Computed values

CsVCl3 (space group P63/mmc) by r2SCAN+U+rVV10 => elastic constant C11 38.7 GPa, elastic constant C12 13.2 GPa, elastic constant C13 9.2 GPa, elastic constant C33 55.2 GPa, elastic constant C44 7.2 GPa